Simulation summary

Crystal; System; Functional; Remark; Log10 of the equilibrium fractional coverage by the intact molecule, ignoring reactions (250 °C)
amorphous HfO2 surface with 6.7 OH per nm², after Ru(cymene)(chd) adsorption via H transfer from O-H* to chd, giving O-Ru(cymene)(chd·H)*; H2 adsorbed, 1.19 nm² supercell, gas pressure 10 Pa; transition-state theory on HSE06-D3(BJ)//r2SCAN+rVV10; "not checked against measurements; one patch of a glass that a learned potential made"; -7.7